Computed values

Compound  Symmetry  Functional  E_form [eV atom⁻¹]
KPtGa6  P4/nbm  r2SCAN meta-GGA  -0.22
Sm2NiSiF2  P63/mmc  r2SCAN meta-GGA  -2.38